Calculated properties

Crystal  Symmetry  System  Theory  Remark  Result
ZrHfO4  Pc, #7  La_Zr-H_i associate, polar orthorhombic phase, Hf and Zr in alternate (001) planes, charge -1, spin 1/2, about C1 symmetry, nucleus: O with 2 Hf at 2.13 to 2.19 Å and 2 Zr at 2.14 to 2.18 Å, 2.18 Å from the atom with the most spin  DD-PBE0 on HSE06 geometries  this charge is never the stable one  isotropic ¹⁷O hyperfine constant A_iso -2.16 MHz; ¹⁷O dipolar hyperfine coupling T (A∥ = a_iso + 2T) -6.42 MHz; ¹⁷O quadrupole coupling constant -0.92 MHz; Voronoi atomic spin population ρ 0.078 electrons
B1 MgO  -  S_O, charge +3, spin 1/2, about C1 symmetry, nucleus: O with 6 Mg at 2.08 to 2.17 Å, 3.35 Å from the atom with the most spin  r²SCAN on HSE06 geometries  this charge is never the stable one; in a test radical the isotropic part was over 25% off the all-electron value  isotropic ¹⁷O hyperfine constant A_iso -2.65 MHz; ¹⁷O dipolar hyperfine coupling T (A∥ = a_iso + 2T) -3.49 MHz
4H-SiC  P63mc  O on C's site next to Sc on Si's site, 4H polytype, charge 0, spin 1/2, on the hexagonal site of C and the quasi-cubic site of Si, about C1 symmetry, nucleus: O with 2 Si at 1.73 Å and 1 Sc at 2.05 Å, part of the defect, 2.54 Å from the atom with the most spin  HSE06  -  isotropic ¹⁷O hyperfine constant A_iso -106 MHz; ¹⁷O dipolar hyperfine coupling T (A∥ = a_iso + 2T) -11.2 MHz; ¹⁷O quadrupole coupling constant -5.39 MHz; EFG asymmetry (V_xx − V_yy)/V_zz 0.24; Voronoi atomic spin population ρ 0.103 electrons; N_s↑ − N_s↓ in the atom's PAW sphere 0.011 electrons
alpha-Al2O3  -  Y_Al-O_i associate, charge -1, spin 1/2, about C1 symmetry, nucleus: O with 4 Al at 1.85 to 1.98 Å, 2.23 Å from the atom with the most spin  PBEsol on HSE06 geometries  this charge is never the stable one  isotropic ¹⁷O hyperfine constant A_iso -22.6 MHz; ¹⁷O dipolar hyperfine coupling T (A∥ = a_iso + 2T) -7.20 MHz; ¹⁷O quadrupole coupling constant 1.90 MHz; Voronoi atomic spin population ρ 0.042 electrons
α-quartz SiO2  P3221  N on O's site next to Zr on Si's site, charge +2, spin 1/2, about C1 symmetry, nucleus: O with 1 N at 1.32 Å, 1 Si at 1.74 Å and 1 Zr at 2.89 Å, 1.32 Å from the atom with the most spin  PBEsol on HSE06 geometries  -  isotropic ¹⁷O hyperfine constant A_iso -15.1 MHz; ¹⁷O dipolar hyperfine coupling T (A∥ = a_iso + 2T) -50.6 MHz; ¹⁷O quadrupole coupling constant -12.0 MHz; Voronoi atomic spin population ρ 0.292 electrons
rutile TiO2  P42/mnm  Ni on Ti's site, charge -2, spin 1, about D2h symmetry, nucleus: O with 2 Ti at 1.86 to 1.87 Å and 1 Ni at 2.05 Å, 2.05 Å from the atom with the most spin, mean of 4 alike  DD-PBE0 on HSE06 geometries  -  isotropic ¹⁷O hyperfine constant A_iso -19.1 MHz; ¹⁷O dipolar hyperfine coupling T (A∥ = a_iso + 2T) -4.23 MHz; ¹⁷O quadrupole coupling constant 1.58 MHz; Voronoi atomic spin population ρ 0.043 electrons
monoclinic ZrO2  -  Bi_Zr, charge 0, spin 1/2, about C1 symmetry, nucleus: O with 3 Zr at 2.16 to 2.24 Å and 1 Bi at 2.27 Å, 2.27 Å from the atom with the most spin  PBEsol on HSE06 geometries  this charge is never the stable one  isotropic ¹⁷O hyperfine constant A_iso -41.5 MHz; ¹⁷O dipolar hyperfine coupling T (A∥ = a_iso + 2T) -19.9 MHz; ¹⁷O quadrupole coupling constant -2.31 MHz; Voronoi atomic spin population ρ 0.128 electrons
bixbyite Y2O3  -  N_O-N_O associate, charge +1, spin 1/2, about C2 symmetry, nucleus: O with 4 Y at 2.23 to 2.35 Å, 3.52 Å from the atom with the most spin, mean of 2 alike  DD-PBE0 on HSE06 geometries  -  isotropic ¹⁷O hyperfine constant A_iso -0.26 MHz; ¹⁷O dipolar hyperfine coupling T (A∥ = a_iso + 2T) -0.26 MHz; ¹⁷O quadrupole coupling constant 0.79 MHz; Voronoi atomic spin population ρ 0.002 electrons